Simulation summary

Compound; Case; Functional; Remark; Result
Ga–As bond cleavage in Ga(OH)2(H2O)-AsH2 (a cluster model of GaAs) by H3PO4 in aqueous solution; with 6 extra explicit water molecules and 1 M etchant, route where the new group first attaches to the metal; PBE0-D3(BJ)/SMD//B3LYP-D4; "this method missed its lab check; in ωB97M-V/SMD it lies below a neighboring minimum, so is no barrier from that side; the vibrations don't confirm a saddle; includes the metal's uptake of water; the metal may hold too few waters"; G(TS3, Ga-As breaking) − ΣG(isolated reactants) at 25 °C 1.9 kJ mol⁻¹
aqueous Si-O scission with HF2⁻ as the etching species (Si(OSiH3)F2-OSiH3 cluster for SiO2); no explicit water beyond the model, etchant concentration 1 mol·L⁻¹, associative mechanism; DLPNO-CCSD(T)/CBS//B3LYP-D4 plus ωB97M-V/SMD solvation; "this method missed its lab check; with so few waters the separated reactants lie too high, so the etchant seems too reactive"; "G(TS3, Si-O breaking) − ΣG(isolated reactants) at 25 °C -9.0 kJ mol⁻¹; Gibbs energy ΔG of the post-reactive complex relative to the reactants at infinite separation (25 °C) -31.8 kJ mol⁻¹"